Calculated properties

Crystal, Case, Functional, Remark, Result
V_O carrying 2 extra H atoms near the HfO2/Ge(001) heterointerface, 0.4 Å deep in a-HfO2 from interface 1 (top (001) surface of Ge), HSE06, one site in one model; its rebonding leaves an atom further out short of a bond, "net spin moment (charge state -1) 1 μB; largest Hirshfeld spin of one atom, on Ge (charge state -1) 0.20 μB"
decomposition of adsorbed SiH3N(CH3)2 to adsorbed SiH2N(CH3)2 and adsorbed H on silicon-terminated C54 TiSi2(111) with 10.3 preadsorbed chlorine atoms per square nanometer, surface cell area 1.36 nm², r²SCAN+rVV10//rev-vdW-DF2, "the same calculation in rev-vdW-DF2 missed its lab check on clean surfaces' barriers; the layer has a lower arrangement that the search missed; the surface itself rearranges; counts from the reactant's rearranged layer; the top may be too high, as its layer is in a higher form than the reactant's; may include a further rebuilding of the surface; it binds differently on the clean surface", "energy of the transition state less that on the clean surface, both relative to the gas 2.25 eV"